Calculated properties

| Formula | Space group | Method | Remark | Result | observed |
|---|---|---|---|---|---|
| CaPdAl₉ | #194 | DFT (r2SCAN) | - | ρλ figure of merit along the worst transport axis 19.1 ×10⁻¹⁶ Ω m² | - |
| LaIrB | #64 | DFT (r2SCAN) | - | plasma frequency ωp 2.58 eV; vF,rms 3.32 ×10⁵ m/s; figure of merit ρ0λ 25.6 ×10⁻¹⁶ Ω m²; min. plasma freq. 2.43 eV; maximum Drude plasma frequency 2.80 eV; best-axis ρλ 21.9 ×10⁻¹⁶ Ω m² | - |
| AsS | #60 | r2SCAN+rVV10 | - | formation enthalpy -0.14 eV per atom | AsS (α, realgar, P21/c): formation enthalpy -31.8 kJ/mol, or -0.165 eV/atom (298.15 K) |
| Ba₂MgAu₄Zn₃ | #115 | DFT (r2SCAN) | - | shear modulus 12.3 GPa; elastic modulus (E) 34.6 GPa; ν 0.40; mass density 9.15 g cm⁻³; bulk modulus B 59.7 GPa; elastic anisotropy (universal index) 2.0 | - |
| CsNaTc2O8 | R-3m | r2SCAN shifted to the HSE06 gap | - | n∞ 1.90; electronic dielectric constant 3.62; refractive index at a wavelength of 589 nm 1.96; Δn (long-wavelength limit) 0.005; birefringence at 589 nm 0.006; constringence 23 | - |
| AgCd₂WO₆ | #12 | DFT (r2SCAN) | - | abs(m_spin) on Ag (SOC) 0.42 μB | - |
| V(CO₃)₂ | #122 | r2SCAN+U | - | average partial charge on vanadium by Bader partitioning 2.32 e; average partial charge on carbon by Bader partitioning 2.43 e; average partial charge on oxygen by Bader partitioning -1.20 e | - |
| Ba₃In₂Sn₂ | #71 | DFT (r2SCAN) | - | bulk elastic modulus 32 GPa | - |
| Y₆C₃OS₂ | #12 | DFT (r2SCAN) | - | elastic stiffness constant C11 225 GPa; elastic stiffness constant C12 51.7 GPa; elastic stiffness constant C13 63.4 GPa; elastic stiffness constant C22 236 GPa; elastic stiffness constant C23 64.9 GPa; elastic stiffness constant C33 215 GPa | - |
| VSbO₄ | #109 | DFT (r2SCAN) | - | abs(m_spin) on V (SOC) 1.51 μB; total spin mag. moment incl. SO coupling 2.00 μB per formula unit | - |
| La₅Rh₃ | #2 | DFT (r2SCAN) | - | plasma frequency ωp 1.90 eV; vF,rms 2.36 ×10⁵ m/s; figure of merit ρ0λ 34.6 ×10⁻¹⁶ Ω m²; min. plasma freq. 1.71 eV; maximum Drude plasma frequency 2.01 eV; best-axis ρλ 30.6 ×10⁻¹⁶ Ω m² | - |
| CaPdAl | #57 | DFT (r2SCAN) | metallic, and in good metals electrons carry most of the heat | Wiedemann–Franz electronic thermal conductivity at 300 K 38 W/(m·K); Pugh's ratio B/G 2.22; compressional wave velocity 4.85 km s⁻¹; shear wave velocity 2.57 km s⁻¹; mean sound speed 2.88 km s⁻¹; Debye temperature (ΘD) 311 K; minimum lattice contribution to the thermal conductivity 0.73 W/(m·K) | - |